First-principles data

Q: What does MACE-MPA-0 (machine-learned potential) give for a Pb-for-Tl substitution in Tl2ReCl6 [Fm-3m] (1-in-8 replacement) (remark: not the ground state; doubtful: the cell's symmetry or starting geometry may have kept it from a lower structure)?
A: The substitution energy E_sub is 0.63 eV.

Q: What does DFT-r2SCAN give for a Ba-for-Sr substitution in SrAg2Si2 [I4/mmm] (1-in-5 replacement)?
A: The substitution energy E_sub is 0.28 eV.

Task: estimate the DFT-PBEsol result for S substituting for Te in Sc6CrTe2 [P-62m] (1 in 6).
Answer: substitution energy E_sub -0.53 eV

Q: What does MS-B86bl give for a Sb-for-Te substitution in MgTe2 [Pnnm] (1-in-32 replacement) (remark: doubtful: it includes the strain energy of another functional's geometry)?
A: The substitution energy E_sub is 1.35 eV.

Q: What does DFT-PBEsol give for a Ni-for-Si substitution in zinc-blende SiGe (1-in-27 replacement) (remark: doubtful)?
A: The substitution energy E_sub is 0.74 eV.

Q: What does PET-OMAD-S (machine-learned potential) give for an Y-for-Ca substitution in CaAg2 [Imma] (1-in-8 replacement)?
A: The substitution energy E_sub is -0.01 eV.

Q: What does PET-OMat-S (machine-learned potential) give for Mn substituting for Fe in CoFe [P-6m2] (1 in 18) (remark: doubtful: the cells may differ in a second way, such as a distortion that only some of them made, so their differences needn't come from the stated change)?
A: The substitution energy E_sub is -0.40 eV.

Q: What does DFT (LDA) give for a C-for-S substitution (2-fold site) in stibnite (Sb2S3) (1-in-24 replacement) (remark: doubtful: it includes the strain energy of another functional's geometry)?
A: The substitution energy E_sub is 5.30 eV.

Task: estimate the DFT-r2SCAN result for a H-for-O substitution (4-fold site) in M-YNbO4 (1-in-16 replacement).
Answer: substitution energy E_sub 5.54 eV

Q: What does BEEF-vdW give for a P-for-S substitution (site 5 of 5) in Sr2B2S5 [P1] (1-in-20 replacement) (remark: doubtful: it includes the strain energy of another functional's geometry)?
A: The substitution energy E_sub is 2.69 eV.

Q: What does PET-OMat-S (machine-learned potential) give for a Sn-for-Cr substitution (site 2 of 2) in RhCr3S6 [R-3] (1-in-9 replacement)?
A: The substitution energy E_sub is 1.31 eV.

Q: What does SG4 give for a Cu-for-Zn substitution in CsCl-type ZrZn (1-in-16 replacement) (remark: doubtful: it includes the strain energy of another functional's geometry)?
A: The substitution energy E_sub is 0.46 eV.

Task: estimate the DFT-HSE06 result for Nb substituting for Ta in Ta3Zn2N [P4132] (1 in 12) (remark: doubtful: it includes the strain energy of another functional's geometry).
Answer: substitution energy E_sub -0.16 eV

Q: What does PET-OMAD-S (machine-learned potential) give for a Lu-for-Y substitution in LaY2Pd9 [P4/mmm] (1-in-4 replacement)?
A: The substitution energy E_sub is 0.38 eV.

Q: What does DFT-r2SCAN give for a Sb-for-As substitution (site 4 of 4) in InGa6As7 [I-4m2] (1-in-35 replacement)?
A: The substitution energy E_sub is 0.68 eV.

Q: What does DFT-HSE06 give for a Mg-for-In substitution in InGa4AlP6 [C2] (1-in-4 replacement)?
A: The substitution energy E_sub is 0.71 eV.

Task: estimate the AM05 result for Zn substituting for Cu in BaLaCuO4 [I4mm] (1 in 5) (remark: doubtful: it includes the strain energy of another functional's geometry).
Answer: substitution energy E_sub -1.19 eV

Q: What does DFT-PBEsol give for Gd substituting for La in LaRhBN [P4/nmm] (1 in 8)?
A: The substitution energy E_sub is -0.08 eV.

Task: estimate the DFT (LDA) result for a B-for-C substitution (site 2 of 5) in Si8C7Ge [Pmm2] (1-in-14 replacement) (remark: doubtful: it includes the strain energy of another functional's geometry).
Answer: substitution energy E_sub 0.27 eV

Task: estimate the optB88-vdW result for Hf substituting for Zr in C15 ZrCo2 [Fd-3m] (1 in 8) (remark: doubtful: it includes the strain energy of another functional's geometry).
Answer: substitution energy E_sub -0.08 eV

Q: What does mBEEF give for a Pb-for-Al substitution (next to 6 Al and 6 Ga) in Ga2Al3 [R-3m] (1-in-21 replacement) (remark: doubtful: it includes the strain energy of another functional's geometry)?
A: The substitution energy E_sub is 1.02 eV.

Q: What does mBEEF give for a Sn-for-Al substitution (site 4 of 4) in WMoCuAl9 [P312] (1-in-27 replacement) (remark: doubtful: it includes the strain energy of another functional's geometry)?
A: The substitution energy E_sub is 0.89 eV.

Q: What does DFT-HSE06 give for a S-for-Te substitution (site 3 of 3) in Zr5Te6 [P-3m1] (1-in-18 replacement)?
A: The substitution energy E_sub is -0.76 eV.

Task: estimate the OFR2 result for a Zn-for-Ni substitution in Ni3Si [Pm-3m] (1-in-24 replacement) (remark: doubtful: it includes the strain energy of another functional's geometry).
Answer: substitution energy E_sub 0.47 eV